First-principles data

Calculations on the reaction O-H* + Ti(OMe)4 → O-Ti(OMe)3* + MeOH (first ligand exchange) on SiO2(101) (α-cristobalite, 4.9 single silanols/nm²) (simulation cell of area 1.63 nm²) with r2SCAN+rVV10 (remark: so low a frequency is only rough) yield a lower bound on the magnitude of the TS imaginary frequency of 159 1/cm.